Calculated properties

[SG4] InGa3AlP3As2 (C222): hole effective mass mh* harmonically averaged over directions = 0.202 m₀, enthalpy of mixing ΔH_mix from the I4̄m2 end members In₄AlP₃As₂ and Ga₄AlP₃As₂ = 9.564 meV/atom
[r²SCAN+rVV10] F₅NiSc (C2/c), neutral Ni_Sc, 28-site supercell (remark: not the ground state): net spin magnetisation per cell = 11 μ_B, max. atomic spin moment ms = 1.893 μ_B